amorphous InGaZnO4 (cooled at 270 K/ps), In atom (neighbours O at 2.06, 2.09, 2.09, 2.18 and 2.51 Å; nearest metal Zn at 3.03 Å; 3.67 Å from the defect) at an O vacancy (charge +1; the missing O was bonded to 1 In and 2 Ga; nearest metals Ga at 1.5 Å, Ga at 1.7 Å, In at 2.4 Å, In at 3.4 Å and In at 3.7 Å) by LAK on r2SCAN geometries (remark: not checked against measurements; a learned potential made the glass; the isotropic part lacks core polarization; this form is never the stable one in HSE06) -> ¹¹⁵In isotropic hyperfine coupling constant 36.1 MHz, smallest-magnitude principal value of the ¹¹⁵In hyperfine tensor 35.4 MHz, ¹¹⁵In hyperfine coupling tensor principal component (intermediate in magnitude) 35.9 MHz, A_max(¹¹⁵In) (hyperfine principal value of largest magnitude) 37.0 MHz